Calculated properties

According to HSE06, Cd4SeSPo2 (I-4) has an enthalpy of formation of -0.57 eV/atom.
According to HSE06, Lu$_{3}$RhNi$_{2}$ (No. 123) has an enthalpy of formation of -0.66 eV/atom.
At the LDA level, ScCu4Au (F-43m) shows an enthalpy of formation of -0.34 eV/atom.
According to PBEsol, Hf$_{2}$NbN$_{3}$ (No. 71) has an enthalpy of formation of -1.66 eV/atom.
According to optB88-vdW, BaCa$_{8}$As$_{6}$ (No. 148) (remark: doubtful: it includes the strain energy of another functional's geometry) has an enthalpy of formation of -1.22 eV/atom.
According to r²SCAN, KLi$_{2}$As (No. 59) has an enthalpy of formation of -0.72 eV/atom.
At the PET-OMat-S (machine-learned potential) level, In4GaBP6 (C222) shows an enthalpy of formation of -0.15 eV/atom.
According to PBEsol, ScTaO$_{4}$ (No. 119) has an enthalpy of formation of -3.24 eV/atom.